First-principles data

V2MoAl (P42/mmc), Re substituting for Mo, 1 in 8; r2SCAN; cell length a 4.784 Å; c-axis lattice parameter 4.939 Å; ⟨d_NN⟩ (dopant site, 14-fold coordination) 2.788 Å; relative change in volume per atom -0.424 %
K₂SBr₅Cl (I4mm); PBEsol+D3(BJ); formation energy -1.33 eV atom⁻¹
In₄GaAsSb₄ (Imm2), neutral Sb vacancy (site 3 of 4), 30-atom cell, μ_i = μ_i(pure element); PET-MAD-S 1.6 (machine-learned potential); ΔE_f 2.34 eV
CaIrSn, (100)-cut slab, thickness ≈ 11 Å, indices referred to the ordered cell, La substituted for the outermost Ca; rVV10; DOS within ~0.2 eV of E_F 0.560 states/eV per atom
Bi₃Te₄ (Cmmm); AM05; DOS within ~0.4 eV of E_F 0.397 states/eV per atom
Mg₄Hf₄Cu₃AgZn₄ (P4̄3m); optB86b-vdW (remark: doubtful: it includes the strain energy of another functional's geometry); formation energy -0.15 eV atom⁻¹
InSb₂ (P6/mmm); LDA; DOS within ~0.4 eV of E_F 0.530 states/eV per atom
AgS₂(001) surface (Pa3̄), 15.3 Å thin film; HSE06; DOS within ~0.2 eV of E_F 0.393 states/eV per atom
Pd6Cu2Ge (C2/m), (001) surface, 15.4 Å film; r2SCAN; surface energy γ 1.85 J m⁻²
ZrCo₄P₂(001) surface (P4₂/mnm), 5.2 Å thin film; PBEsol+DMFT; maximum long-time d-shell magnetic moment in the paramagnetic phase 0.512 Bohr magnetons; maximum instantaneous local moment of a d shell 1.492 Bohr magnetons; quasi-particle mass in units of the bare band mass 1.767
Y₂Pd₅Ag (I4/mmm), Mg substituting for Ag, site fraction 1/4; PBEsol (remark: doubtful); substitution energy -0.06 eV
In12GaSn3 (P4/mmm), neutral In vacancy (site 3 of 5), 32-atom cell, from the pure elements; mBEEF (remark: doubtful: it includes the strain energy of another functional's geometry); ΔE_f 0.05 eV
NbCoP (Pnma); PBEsol; cell volume per atom 12.4 Å3/atom
antiperovskite Ni₃InN, P substituting for N, P doping level: 25%; r²SCAN-L; DOS within ~0.4 eV of E_F 0.450 states/eV per atom
MgMnAu₂ (P4/mmm); PBEsol; cell length a 3.206 Å; c-axis lattice parameter 6.421 Å
Y₆C₂N (C2/m); N12; DOS within ~0.4 eV of E_F 0.797 states/eV per atom